Calculated properties

Task: estimate the DFT (PBEsol) result for the (0 0 1) surface plane of cobalt nickel silicide (CoNiSi2) (P21) (4.4 Å film).
Answer: surface energy γ 1.60 J/m2